{"compound": "α-cristobalite SiO₂(101) surface with 4.9 single silanol groups per nm²", "system": "band of the Si-O stretch of O bonded to Hf and Si (mixed with the Hf-O stretch of O bonded to Hf and Si; one mode per cell) at the reacting site before the step O-HfCl3* + H2S → O-HfCl2(SH)* + HCl (earlier: HfCl4 binds at O-H and loses Cl as HCl), 1.6 nm² surface cell", "method": "PBEsol", "average bond length for the stretching mode [Å]": 1.629}
{"compound": "bare Si(001) slab with the (2×1) reconstruction", "system": "band of the Si-H stretch of SiH2 bonded to C and Si (2 modes per cell) at the reacting site after the step SiH3CH3(g) → SiH2CH3* + H* (at the two atoms of one dimer (bare Si and bare Si)), 2.4 nm² surface cell", "method": "rev-vdW-DF2", "remark": "the product may have lower forms", "average bond length for the stretching mode [Å]": 1.501}